Calculated properties

DD-r2SCAN predicts that a H–vacancy defect pair (H_i–V_O) in monoclinic HfO2 (P21/c) (O site, CN = 3 (Hf), d_avg = 2.08 Å, M = 1 μB (q = +2), 0 μB (q = +1), metastable at q = +2) (remark: one charge is never the lowest (negative U); the pair isn't bound at some charges; such values missed their lab check) has a vertical emission energy if radiative (electron capture at charge +2) of 4.71 eV.
HISS predicts that a Rh dopant on a Hf site (RhHf) in ordered Hf0.5Zr0.5O2 (Pc) (net magnetization 0 μB (q = -1), 1 μB (q = -2)) (remark: such values missed their lab check) has a vertical emission energy if radiative (electron capture at charge -1) of 0.79 eV and a vertical photoionization energy (electron release from charge -2) of 3.97 eV.
r2SCAN predicts that a Cl–C defect pair (ClC–CSi) in 4H-SiC (C at the h site, Si at the k site, total moment 0 μB for q = +3 and 1 μB for q = +2, metastable geometry for q = +2) (remark: such energies were too low in their lab check) has a vertical emission energy if radiative (electron capture at charge +3) of 1.71 eV, a vertical photoionization energy (electron release from charge +2) of 2.43 eV, a vertical emission energy if radiative (hole capture at charge +2) of 0.17 eV and a vertical photoionization energy (hole release from charge +3) of 0.89 eV.